Task: estimate the PBEsol on HSE06 geometries result for a Zn–Cu defect pair (Zn_Si–Cu_i) in Si (charge 0, spin 1/2, about Cs symmetry, nucleus: Cu with 1 Zn at 2.32 Å and 7 Si at 2.52 to 2.89 Å, part of the defect, 2.53 Å from the atom with the most spin).
Answer: site spin magnetisation (Voronoi-cell integration) 0.047 electrons